{"compound": "intermetallic FeCoNiAl", "space_group": "P4mm, no. 99", "system": "+4.5% shear strain between [100] and [001]", "method": "DFT (PBEsol)", "average distance from each atom to its closest neighbor [Å]": 2.394, "shortest bond length from Ni to its first coordination sphere [Å]": 2.418, "distance from nickel to the furthest atom in its first coordination sphere [Å]": 2.867}
{"compound": "europium zinc germanide (EuZn2Ge2)", "space_group": "P4/nmm, no. 129", "system": "+1.5% shear strain between [110] and [001]", "method": "DFT (PBE)", "average distance from each atom to its closest neighbor [Å]": 2.677, "shortest bond length from Eu to its first coordination sphere [Å]": 3.300, "distance from europium to the furthest atom in its first coordination sphere [Å]": 3.463}
{"compound": "CaF2-type AuIn2", "method": "DFT (PBE)", "average distance from each atom to its closest neighbor [Å]": 2.897, "lattice parameter along the a axis [Å]": 6.691, "mean distance between the indium site and the 4 closest atoms [Å]": 2.897, "observed": "a = 6.51 Å (CaF2 type)"}
{"compound": "Cd2SSe", "space_group": "P3m1", "system": "on the lattice of Hg2SSe", "method": "DFT (PBE)", "average distance from each atom to its closest neighbor [Å]": 2.631, "mean distance between the cadmium site and the 4 closest atoms [Å]": 2.659}
{"compound": "β-SnTe", "system": "+2% biaxial strain in the (001) plane, other dimensions held", "method": "DFT (PBEsol)", "average distance from each atom to its closest neighbor [Å]": 3.140, "shortest bond length from Sn to its first coordination sphere [Å]": 3.140, "distance from tin to the furthest atom in its first coordination sphere [Å]": 3.203}
{"compound": "scandium tantalum oxide (ScTaO4)", "space_group": "P-4m2, no. 115", "system": "on the lattice of VTaO4", "method": "DFT (PBEsol)", "average distance from each atom to its closest neighbor [Å]": 2.003, "mean distance between the scandium site and the 4 closest atoms [Å]": 2.033}
{"compound": "Cd3 Se1 Te2", "space_group": "Imm2, no. 44", "system": "+1.2% shear strain between [010] and [100]", "method": "DFT (PBEsol)", "average distance from each atom to its closest neighbor [Å]": 2.690, "shortest bond length from Cd to its first coordination sphere [Å]": 2.634, "distance from cadmium to the furthest atom in its first coordination sphere [Å]": 2.803}
{"compound": "silver lithium oxide (AgLiO)", "space_group": "P63/mmc, no. 194", "system": "on the lattice of NaLiO", "method": "DFT (PBE)", "average distance from each atom to its closest neighbor [Å]": 2.139, "mean distance between the silver site and the 12 closest atoms [Å]": 2.566}
{"compound": "Ru3Ir", "space_group": "P-3m1", "system": "+2% biaxial strain in the (11-20) plane, other dimensions held", "method": "r2SCAN meta-GGA", "average distance from each atom to its closest neighbor [Å]": 2.680, "shortest bond length from Ir to its first coordination sphere [Å]": 2.711, "distance from iridium to the furthest atom in its first coordination sphere [Å]": 2.822}
{"compound": "titanium tin selenide (TiSnSe4)", "system": "two-dimensional (2D) nanosheet", "method": "DFT (PBEsol)", "average distance from each atom to its closest neighbor [Å]": 2.583, "thickness t measured between outermost atomic centres [Å]": 3.149, "lattice parameter along the a axis [Å]": 3.583, "lattice constant b [Å]": 6.513, "mean distance between the titanium site and the 6 closest atoms [Å]": 2.563}
{"compound": "ordered Sn0.5Ge0.5", "space_group": "Fmmm, no. 69", "system": "+1.2% shear strain between [100] and [010]", "method": "r2SCAN meta-GGA", "average distance from each atom to its closest neighbor [Å]": 2.700, "shortest bond length from Ge to its first coordination sphere [Å]": 2.580, "distance from germanium to the furthest atom in its first coordination sphere [Å]": 2.821}
{"compound": "α-B6O", "system": "+1.6% uniaxial strain along [1-100], other dimensions held", "method": "DFT (PBEsol)", "average distance from each atom to its closest neighbor [Å]": 1.584, "shortest bond length from O to its first coordination sphere [Å]": 1.496, "distance from oxygen to the furthest atom in its first coordination sphere [Å]": 1.505}
{"compound": "ordered LaCl1.5Br1.5", "space_group": "Pm, no. 6", "system": "+5.4% shear strain between [010] and [001]", "method": "DFT (PBEsol)", "average distance from each atom to its closest neighbor [Å]": 2.928, "shortest bond length from Br to its first coordination sphere [Å]": 3.005, "distance from bromine to the furthest atom in its first coordination sphere [Å]": 3.697}
{"compound": "Mg3ZnO4", "space_group": "C2/m", "system": "+4.5% shear strain between [100] and [010]", "method": "DFT (PBEsol)", "average distance from each atom to its closest neighbor [Å]": 2.068, "shortest bond length from O to its first coordination sphere [Å]": 2.064, "distance from oxygen to the furthest atom in its first coordination sphere [Å]": 2.197}
{"compound": "PbHgSe2", "space_group": "P3m1", "system": "on the lattice of PbHgS2", "method": "r2SCAN+D3(BJ)", "average distance from each atom to its closest neighbor [Å]": 2.663, "mean distance between the selenium site and the 3 closest atoms [Å]": 2.663}
{"compound": "titanium vanadium nitride (Ti3V2N5)", "space_group": "Immm, no. 71", "system": "-1.5% uniaxial strain along [100], other dimensions held", "method": "r2SCAN meta-GGA", "average distance from each atom to its closest neighbor [Å]": 2.068, "shortest bond length from V to its first coordination sphere [Å]": 2.067, "distance from vanadium to the furthest atom in its first coordination sphere [Å]": 2.094}